Task: estimate the SevenNet-l3i5 (machine-learned potential) result for IrPdGe [P-62m].
Answer: G$_{Hill}$ 32.72 GPa, Young's modulus E in the Hill approximation 92.52 GPa, elastic constant C$_{11}$ 233.6 GPa, elastic constant C$_{12}$ 172.5 GPa, elastic constant C$_{13}$ 154.4 GPa and elastic constant C$_{33}$ 197.4 GPa

Q: What does r²SCAN give for BaSr$_{2}$CaSe$_{4}$ [#10]?
A: The ε(0) is 12.

Q: What does r²SCAN+D3(BJ)-ATM give for KAg$_{3}$HfSe$_{4}$ [#215]?
A: The electron effective mass is 0.29 m0.

Task: estimate the HSE12 result for lonsdaleite Si (+0.5% uniaxial strain along [0001]).
Answer: frequency of the lowest Γ-point optical mode (negative values denote imaginary frequencies) 114.0 cm-1